Simulation summary

WC contact on BeTe(001)
functional: r²SCAN
interfacial energy: 2.74 J m-2

Eu on BP(110)
functional: r²SCAN
interfacial energy: -1.15 J m-2

TiAl contact on GaAs(110)
functional: r²SCAN
interfacial energy: 0.0176 J m-2

CaSi contact on BeTe(001)
functional: r²SCAN
interfacial energy: -0.672 J m-2

Ca5Si3 on Si(110)
functional: r²SCAN
interfacial energy: 0.565 J m-2

Pt$_2$Si contact on Si(100)
functional: r²SCAN
interfacial energy: 0.637 J m-2

Re contact on Si(111)
functional: r²SCAN
interfacial energy: 0.977 J m-2

C$_{49}$-TiSi$_2$ contact on CdS(000-1)
functional: r²SCAN
interfacial energy: -0.365 J m-2

Mg contact on Ge(100)
functional: r²SCAN
interfacial energy: 0.160 J m-2

IrGe contact on GaP(110)
functional: r²SCAN
interfacial energy: 0.796 J m-2

Au on Si(110)
functional: r²SCAN
interfacial energy: 0.479 J m-2

W contact on InAs(110)
functional: r²SCAN
interfacial energy: 1.91 J m-2